Calculated properties

crystal  symmetry  theory  mean atomic volume [A^3/atom]
intermetallic Ru2PtNiAl4  Pmm2  PET-OMat-S (machine-learned potential)  13
Sr7CaRu4Ga4  R3m  PBEsol  31
HfNb2IrO8 (hafnium niobium iridium oxide)  Cmmm  MACE-MPA-0 (machine-learned potential)  12
Co8B3C  C2/m  PBEsol  9
Sc6RuSe2 (scandium ruthenium selenide)  P-62m  MS-B86bl  20
MgHgZn2S4  R3m  HSE06  22
PbHgSeS  Pm  r2SCAN  29
CuSnSb (copper tin antimonide)  P3m1  PBEsol  22